Simulation summary

SrGaSnH (P3m1) was studied in GGA-PBEsol, where its calculated bandgap energy equals 0.4 eV.

zirconium trisulphide (P2_1/m) (+1% biaxial strain in the (001) plane) was studied in GFN1-xTB (tight binding) (remark: doubtful: it relaxed to a cell whose proportions differ from the given one's by over 8%), where its calculated bandgap energy equals 1.1 eV. Experimentally, unstrained ZrS3 (ZrSe3 type, P21/m) has an optical gap of 2.08 eV (single crystal, indirect exciton gap, E perpendicular to b, optical absorption).

TaMo5N6 (C2/m) was studied in r²SCAN, where its calculated bandgap energy equals 0.0 eV.

Within HSE06@PBE, ordered In0.25Ga0.75Se0.5S0.5 (P3m1) (+3.6% biaxial strain in the (10-10) plane) is found to have a calculated bandgap energy of 1.4 eV.

ZrSnS3Se (P3m1) (on the lattice of TiSnS3Se) was studied in r2SCAN0, where its calculated bandgap energy equals 1.6 eV.

Within GGA-PBE, LaNiCdSi (Cmmm) is found to have a calculated bandgap energy of 0.0 eV.

zirconium disulphide (P4_2/nmc) was studied in GW (G0W0@PBE), where its calculated bandgap energy equals 1.6 eV. In experiments on ZrS2 (P-3m1), the band gap is 1.82 eV.

Al3V3N8 (Pm) was studied in B3LYP, where its calculated bandgap energy equals 2.0 eV.

Within r²SCAN, bismuth oxyselenide (I4/mmm) is found to have a calculated bandgap energy of 0.9 eV.

VSnSe4 (P-3m1) (spins ferromagnetic) was studied in rSCAN, where its calculated bandgap energy equals 0.0 eV.

Within GGA-PBEsol, ordered Cu2Cd0.5Zn0.5SnS4 (P-42m) (-1% biaxial strain in the (001) plane) is found to have a calculated bandgap energy of 0.0 eV.

LaYAl2O6 (P3m1) was studied in HSE, where its calculated bandgap energy equals 4.1 eV.

Within B3PW91, AlB3Sb4 (P-43m) (+2.25% shear strain between [001] and [110]) is found to have a calculated bandgap energy of 0.9 eV.

Within GGA-PBEsol, siderite (iron(II) carbonate) (-3% uniaxial strain along [1-100]) is found to have a calculated bandgap energy of 0.0 eV.

MgCdSSe (P3m1) (-2.4% biaxial strain in the (10-10) plane) was studied in PBEsol+D3(BJ), where its calculated bandgap energy equals 1.2 eV.

ordered PbS0.5Se0.25Te0.25 (P2/m) (-1% biaxial strain in the (001) plane) was studied in HSE, where its calculated bandgap energy equals 0.4 eV.